The (Al_{Hf} + N_{O}) complex in ferroelectric orthorhombic hafnium oxide (charge +3, at a 3-fold site of O, C1 symmetry, local vibrational mode: the highest of 2) was studied in r²SCAN (remark: its lab check passed, but had no case like this), where its vibrational frequency in the harmonic approximation equals 1163 cm⁻¹, its harmonic wavenumber after ¹⁴N → ¹⁵N isotopic substitution at the defect N atom equals 1140 cm⁻¹ and its harmonic vibrational frequency with ¹⁸O substituted for ¹⁶O at an O site 1.34 Å from the defect N atom equals 1146 cm⁻¹.
Within r2SCAN+rVV10, the band of the O-H stretch of hydrogen-bonded OH bonded to Ru and Si (one mode per cell) at the reacting site before the step O-H* + O-Ru(C5H5)* → (O)2Ru* + CpH (earlier: RuCp2 binds at O-H and loses Cp as CpH) on amorphous SiO2 with 4.1 OH per nm² (1.5 nm² cell) (remark: such values missed their lab check in r2SCAN+rVV10; one small patch, and a learned potential made the glass; rough for a hydrogen-bonded group) is found to have an anharmonic frequency (Morse estimate) of 3123 cm⁻¹.